Calculated properties

Task: estimate the DFT-r2SCAN result for hexagonal CrTiC$_2$ in P6$_3$/mmc.
Answer: volume per atom 9 Å³/atom

Task: estimate the DFT-r2SCAN result for hexagonal TaScN$_2$ in P6$_3$/mmc.
Answer: volume per atom 11 Å³/atom

Task: estimate the r2SCAN+rVV10 result for tetragonal sulfuryl fluoride in P4$_1$2$_1$2.
Answer: volume per atom 14 Å³/atom

Task: estimate the DFT-r2SCAN result for hexagonal Ti$_3$GaN$_2$ in P6$_3$/mmc.
Answer: volume per atom 12 Å³/atom